ilmenite-type LiAsO₃ (+1.6% biaxial strain in the (0001) plane) was studied in GW (G0W0 from PBE), where its calculated smallest direct gap equals 5.748 eV.